DFT results

aqueous cleavage of the Sn-O bond of Sn(CH3)(OH)2-OSn(OH)2CH3 (a cluster model of a tin-oxo resist) by water, 3 further explicit waters, in pure water, hydrolysis by ωB97M-V/SMD//B3LYP-D4 (remark: this method missed its lab check; the change with temperature is unreliable; the metal has fewer neighbors than in many solids, so may react far more easily than its film; the metal may hold too few waters; ωB97M-V's barriers on metals are below measured ones; forms with a further bridge, which can be much lower, were left out) → ΔG‡ at 80 °C (maximum rise in G from the reactants or any prior minimum) 30.0 kJ/mol, log10 of the Eyring rate constant per bond (s⁻¹) in pure water at 80 °C 8.4, ΔG‡ at 160 °C (maximum rise in G from the reactants or any prior minimum) 44.8 kJ/mol, log10 of the Eyring rate constant per bond (s⁻¹) in pure water at 160 °C 7.6